First-principles data

| Compound | Space group | System | Method | Remark | Result |
|---|---|---|---|---|---|
| reaction Hf(cyclo[C(CH2)CHCHCHCH])* → Hf* + cyclo[C(CH2)CHCHCHCH]* on Si-terminated HfSi(210) (axes b < c < a) | - | - | harmonic transition-state theory on rev-vdW-DF2 | this method missed its lab check on barriers | log10 k_fwd (s⁻¹) at 200 °C -16.0; log10 k_fwd (s⁻¹) at 300 °C -11.0; log10 k_fwd (s⁻¹) at 400 °C -7.4; log10 of the reverse rate constant in s⁻¹ at 300 °C, per site at unit coverages 4.6 |
| carbon | Fd3̄m, No. 227 | substitutional B next to substitutional Sn, charge 0, spin 1/2, about C3v symmetry, nucleus: C with 4 C at 1.52 to 1.55 Å, 5.47 Å from the atom with the most spin, mean of 3 alike | PBEsol on HSE06 geometries | - | carbon-13 contact hyperfine coupling 3.87 MHz; dipolar ¹³C hyperfine coupling constant T (A∥ = a_iso + 2T) 0.91 MHz; spin density integrated over the atom's Voronoi cell 0.006 electrons |
| BiSbTe₃ | P2/m, No. 10 | Li interstitial, an ordered alloy | r2SCAN+rVV10 with HSE06 band edges | a lower state may be missing; this method missed its lab check | highest thermodynamically stable charge state 1 e; lowest stable defect charge state 0.00 e |
| adsorbate-free Ir(111) surface | - | ordered monolayer of the carboxylic acid C5H10O2 (R-COOH → RCOO* + ½ H2, R = butyl), 5.24 molecules per nm², 1 per cell | BEEF-vdW on rev-vdW-DF2 geometries | this kind of calculation missed its lab check; such changes were mostly too negative | work function change upon coating -2.15 eV |
| HfZrO4 | Pc | vacancy of O next to a vacancy of O, on the O site with 2 Hf + 1 Zr neighbours at a mean 2.11 Å and the O site with 2 Hf + 2 Zr neighbours at a mean 2.19 Å, net spin 0 μB at charge -2 and 1 μB at charge -3 | HISS | one charge is never the lowest (negative U); this method missed its lab check | (3−/2−) charge transition level above the VBM 6.08 eV; (3−/2−) charge transition level below the CBM 0.42 eV |
| CH2OH adsorbed on Mo(110) precovered with 2.9 (CH3)3CN per nm² | - | 1.75 nm² cell | r2SCAN+rVV10//rev-vdW-DF2 | the same calculation in rev-vdW-DF2 missed its lab check on clean surfaces | E_form (ref. CH₄(g), H₂O(g), H₂(g)) 0.73 eV |
| bare Au(111) following chlorine adsorption, 1.1 × 10¹⁴ cm⁻² Cl added | - | removal of one surface atom as AuCl(g), 0.87 nm² cell | rev-vdW-DF2//r2SCAN+rVV10 | not checked against measurements; an upper bound | removal energy at the easiest site found, with any ligands taken from the surface 3.48 eV |
| amorphous HfAl₂O₅ network | - | reaction Hf-O + HCl → Hf-Cl + H-O of one molecule with one Hf-O bond, at one 3.89 Å bond picked for a low transition state and for a low product, with the attacked Hf bonded to 6 O, and the leaving O to 1 Al and 2 Hf at angles of 64°, 67° and 134° to the bond | PBE0-D3(BJ) on r2SCAN+rVV10 geometries | a learned potential made the glass; the molecule falls apart with no barrier; the attacked bond doesn't fully break | theoretical cell bandgap at the Γ point after the reaction 6.48 eV |